Calculated properties

rev-vdW-DF2 gives adsorbed MoF₆ on the Si-terminated (110) surface of Mo₃Si at a preadsorbed Si coverage of 8.9 atoms nm⁻² (supercell area of 1.35 nm²) a shortest interfacial F–Si bond, adsorbate F to surface Si of 1.71 Å and a length of the longest Mo-F bond within the adsorbed species of 2.33 Å.